First-principles data

amorphous HfSiO₄ network, one Ne atom by transition-state theory on PBE0-D3(BJ) on r²SCAN+rVV10 geometries (remark: not checked against measurements; a learned potential made the glass; uncertain by an order of magnitude or more; a real film may be far more permeable; in some cells the top is approximate, as no saddle converged) -> log10 permeability in mol/(m s Pa) at 25 °C (dilute-gas limit, median of 5 cells) -30.6, log10 permeability in mol/(m s Pa) at 200 °C (dilute-gas limit, median of 5 cells) -24.4, log10 permeability in mol/(m s Pa) at 400 °C (dilute-gas limit, median of 5 cells) -21.3, log10 permeability in mol/(m s Pa) at 900 °C (dilute-gas limit, median of 5 cells) -18.1
organosilicate glass (SiCOH) with one methyl group to three Si (modelled as Si30C10O55H30), one CO2 molecule, at one cell's bottleneck, centred 1.24 Å from the nearest atom of the undisturbed glass, closest contact C to H 2.37 Å by transition-state theory on r²SCAN+rVV10 (remark: not checked against measurements; the glass is a bond-switching model; may hold only below about 10^5 Pa; one of the path's saddles is unconfirmed, so the barrier may be too low; uncertain by an order of magnitude or more; a real film may be far more permeable) -> log_10 of the 25 °C dilute-gas permeability through that cell, expressed in mol s⁻¹ m⁻¹ Pa⁻¹ -18.4
low-density a-SiO₂, one Xe atom, in the ring of 9 Si and 9 O forming one cell's limiting constriction, whose centre lies 2.56 Å from the nearest atom of the undistorted network, shortest contact 2.98 Å for Xe···O by transition-state theory on r²SCAN+rVV10 (remark: not checked against measurements; the glass is a bond-switching model; uncertain by an order of magnitude or more; a real film may be far more permeable) -> log_10 of the 200 °C dilute-gas permeability through that cell, expressed in mol s⁻¹ m⁻¹ Pa⁻¹ -18.9, log_10 of the 400 °C dilute-gas permeability through that cell, expressed in mol s⁻¹ m⁻¹ Pa⁻¹ -17.5, log_10 of the 900 °C dilute-gas permeability through that cell, expressed in mol s⁻¹ m⁻¹ Pa⁻¹ -16.0
amorphous Si2N2O, one H2 molecule by transition-state theory on PBE0-D3(BJ) on r²SCAN+rVV10 geometries (remark: not checked against measurements; a learned potential made the glass; uncertain by an order of magnitude or more; a real film may be far more permeable) -> log10 permeability in mol/(m s Pa) at 25 °C (dilute-gas limit, median of 5 cells) -33.5, log10 permeability in mol/(m s Pa) at 200 °C (dilute-gas limit, median of 5 cells) -26.1, log10 permeability in mol/(m s Pa) at 400 °C (dilute-gas limit, median of 5 cells) -22.4, log10 permeability in mol/(m s Pa) at 900 °C (dilute-gas limit, median of 5 cells) -18.6
hydrogenated amorphous carbon (a-C:H) with 36% H (modelled as C96H54), one NH3 molecule, at one cell's bottleneck, centred 1.77 Å from the nearest atom of the undisturbed glass, closest contact H to H 1.65 Å by transition-state theory on r²SCAN+rVV10 (remark: not checked against measurements; the glass is a bond-switching model; for the intact gas, which may also react with the glass; uncertain by an order of magnitude or more; a real film may be far more permeable) -> log_10 of the 200 °C dilute-gas permeability through that cell, expressed in mol s⁻¹ m⁻¹ Pa⁻¹ -28.6, log_10 of the 400 °C dilute-gas permeability through that cell, expressed in mol s⁻¹ m⁻¹ Pa⁻¹ -24.6
amorphous Si₄O₅N₂ network, one Ne atom, bottleneck of one cell, ring = 6 Si + 3 N + 3 O, d(bottleneck center–nearest atom) = 2.05 Å in the unperturbed host, guest–host d_min = 2.38 Å for Ne···O by transition-state theory on r²SCAN+rVV10 (remark: not checked against measurements; a learned potential made the glass; the top is approximate, as no saddle converged; uncertain by an order of magnitude or more; a real film may be far more permeable) -> log_10 of the 25 °C dilute-gas permeability through that cell, expressed in mol s⁻¹ m⁻¹ Pa⁻¹ -22.2, log_10 of the 200 °C dilute-gas permeability through that cell, expressed in mol s⁻¹ m⁻¹ Pa⁻¹ -19.0, log_10 of the 400 °C dilute-gas permeability through that cell, expressed in mol s⁻¹ m⁻¹ Pa⁻¹ -17.4, log_10 of the 900 °C dilute-gas permeability through that cell, expressed in mol s⁻¹ m⁻¹ Pa⁻¹ -15.7
porous organosilicate glass (SiCOH) with two methyl groups to three Si (modelled as Si27C18O45H54), one H2 molecule, at one cell's bottleneck, centred 1.94 Å from the nearest atom of the undisturbed glass, closest contact H to H 2.32 Å by transition-state theory on r²SCAN+rVV10 (remark: not checked against measurements; the glass is a bond-switching model; may be far too high, as there is hardly a barrier; one of the path's saddles is unconfirmed, so the barrier may be too low; uncertain by an order of magnitude or more; a real film may be far more permeable) -> log_10 of the 25 °C dilute-gas permeability through that cell, expressed in mol s⁻¹ m⁻¹ Pa⁻¹ -13.1, log_10 of the 200 °C dilute-gas permeability through that cell, expressed in mol s⁻¹ m⁻¹ Pa⁻¹ -12.7, log_10 of the 400 °C dilute-gas permeability through that cell, expressed in mol s⁻¹ m⁻¹ Pa⁻¹ -12.4
OSG (SiCOH) with one methyl group per Si atom (modeled as Si₂₂C₂₂O₃₃H₆₆), one H2O molecule by transition-state theory on r²SCAN on r²SCAN+rVV10 geometries (remark: not checked against measurements; the glass is a bond-switching model; uncertain by an order of magnitude or more; a real film may be far more permeable; in some cells a lower path may be missing) -> log10 permeability in mol/(m s Pa) at 200 °C (dilute-gas limit, median of 5 cells) -15.7, log10 permeability in mol/(m s Pa) at 400 °C (dilute-gas limit, median of 5 cells) -15.4